B2 CoFe (-0.8% uniaxial strain along [001]) was studied in DFT (PBEsol), where its density equals 8.711 g/cm³, its mean distance to the nearest neighbour equals 2.422 Å, its shortest distance from Co to its first shell of neighbours equals 2.422 Å, its longest distance from Co to its first shell of neighbours equals 2.422 Å and its mean transverse strain equals 0.267 %. Experimentally, unstrained CoFe (wairauite, Pm-3m) has a density of 8.2 g/cm³.
Within hybrid DFT (HSE06), Ni2Mn in P-3m1 (remark: not the ground state) is found to have a density of states within about 0.2 eV of the Fermi level of 0.383 states/eV per atom, a spin polarisation near the Fermi level of -41.57 % and a largest spin moment on one atom of 3.822 μB.
ordered KCaAs0.25P0.75 in Pmm2 was studied in hybrid DFT (HSE06), where its energy relative to the I4mm order equals 0.074 meV/atom.
ordered AuMg0.5Zn0.5 in P4/mmm was studied in DFT-LDA (remark: doubtful: it includes the strain energy of another functional's geometry), where its formation energy equals -0.45 eV per atom.
Within DFT (r2SCAN), D03 Fe3Al (-1.2% uniaxial strain along [111]) (remark: doubtful) is found to have a volume of 12.1 Å³ per atom.
TaMnSe5 in P2_1/m (spins alternating (010) planes) was studied in r2SCAN+rVV10, where its volume equals 22.0 Å³ per atom.
MnGe in Pm-3m was studied in DFT-LDA (remark: doubtful: the cell is unstable against strain in DFT), where its longitudinal speed of sound in a polycrystal equals 5.467 km/s, its transverse speed of sound in a polycrystal equals 2.429 km/s and its elastic Debye temperature equals 358.6 K.
Nb2CoNiSi2 in R-3m was studied in DFT (PBEsol), where its volume equals 15.1 Å³ per atom.